Simulation summary

[PET-OMat-S (machine-learned potential)] natisite-type Na₂TiGeO₅, neutral hydrogen interstitial defect (Hᵢ), 36-site supercell, all Δμ = 0 relative to the elemental phases: formation energy E_f = 0.7 eV
[PET-OMat-S (machine-learned potential)] Ti₄FeNi in P4/mmm (remark: without LO-TO splitting): highest phonon wavenumber at q = 0 (without LO–TO splitting) = 329 cm⁻¹
[r²SCAN+D3(BJ)] PdTaF₆ in C2/m, two-dimensional structure, layer count 1: average nearest-neighbor distance ⟨dNN⟩ = 1.943 Å, z_max − z_min of the atomic positions = 3.002 Å, length of lattice vector a = 4.933 Å, unit-cell parameter b = 5.809 Å
[r²SCAN+SOC] Zr3AlN in Cmcm, W substituting for Zr (15-fold site), 1 in 18: density of states within about 0.4 eV of the Fermi energy = 0.504 states/eV per atom